compound & space group & system & theory & volume [Å³ per atom] \\
\hline
C2H6N10S2 & P-1 & at 6 GPa & PBEsol+D3(BJ) & 8.4 \\